We ran a mean-field microkinetic model on RPBE//rev-vdW-DF2 (worse than guessing on published processes) on thermal-mode ALD of TaSi2, step 1 TaBr5, step 2 SiH2I2, on the Si-terminated TaSi2(10-12) growth surface (doses: 10 Pa for 2 s then 100 Pa for 10 s, with 5 s purges) (remark: this model missed its lab check; some by-products' volatility is assumed; no growth of TaSi2; that may be false, as this functional puts deposition too far uphill) and found that its net Si deposition per ALD cycle at 100 °C is 0.00 atoms/nm², its net Ta deposition per ALD cycle at 100 °C is 0.00 atoms/nm², its net Si deposition per ALD cycle at 200 °C is 0.00 atoms/nm², its net Ta deposition per ALD cycle at 200 °C is 0.00 atoms/nm², its net Si deposition per ALD cycle at 300 °C is 0.081 atoms/nm² and its net Ta deposition per ALD cycle at 300 °C is 0.040 atoms/nm².

When a TiCl4/purge/Si2Cl6/purge/H2/purge thermal ALD cycle for TiSi2 on C54-TiSi2(111) (Si-terminated) (doses: 10 Pa for 2 s then 100 Pa for 10 s then 100 Pa for 10 s, with 5 s purges) is calculated with a mean-field microkinetic model on rev-vdW-DF2 (worse than guessing on published processes) (remark: this model missed its lab check; saturation is unsure, as dense layers rebuild the surface; no growth of TiSi2, with solid TiCl3 favoured; that may be false, as this functional puts deposition too far uphill), the net Si deposition per ALD cycle at 100 °C is 0.00 atoms/nm² and the net Ti deposition per ALD cycle at 100 °C is 0.00 atoms/nm².

When thermal ALD of WSi2 on Si-terminated tetragonal WSi2(112) from W((CH3)3CN)2(N(CH3)2)2, then SiH2Cl2 (doses: 10 Pa for 2 s then 100 Pa for 10 s, with 5 s purges) is calculated with a mean-field microkinetic model on r2SCAN+rVV10//rev-vdW-DF2 (worse than guessing on published processes) (remark: this model missed its lab check; growth from the precursor alone may be false; the model has no sink for the precursor's carbon, so any that stays limits growth; saturation is unsure, as dense layers rebuild the surface; no growth of WSi2, with solid Si3N4 favoured; that may be false, as this functional puts deposition too far uphill), the net Si deposition per ALD cycle at 100 °C is 0.00 atoms/nm², the net W deposition per ALD cycle at 100 °C is 0.00 atoms/nm², the net Si deposition per ALD cycle at 200 °C is 0.00 atoms/nm² and the net W deposition per ALD cycle at 200 °C is 0.00 atoms/nm².

When TiSi growth by thermal ALD from sequential pulses of TiI4 and SiH4 on Si-terminated TiSi(210) (indexed with b < c < a) (doses: 10 Pa for 2 s then 100 Pa for 10 s, with 5 s purges) is calculated with a mean-field microkinetic model on optB88-vdW//rev-vdW-DF2 (worse than guessing on published processes) (remark: this model missed its lab check; some by-products' volatility is assumed; no growth of TiSi; that may be false, as this functional puts deposition too far uphill), the net Si deposition per ALD cycle at 100 °C is 0.00 atoms/nm², the net Ti deposition per ALD cycle at 100 °C is 0.00 atoms/nm², the net Si deposition per ALD cycle at 200 °C is 0.00 atoms/nm², the net Ti deposition per ALD cycle at 200 °C is 0.00 atoms/nm², the net Si deposition per ALD cycle at 300 °C is 0.00 atoms/nm² and the net Ti deposition per ALD cycle at 300 °C is 0.00 atoms/nm².